Simulation summary

[r²SCAN] a (31-40) grain boundary in Ru, second form, with S in hole 1 and O in hole 3: excess volume = 0.692 Å, specific resistance = 1.010 fΩ m²
[r²SCAN] a (10-13) grain boundary in Ru with C in hole 1: excess volume = 0.273 Å, specific resistance = 0.386 fΩ m²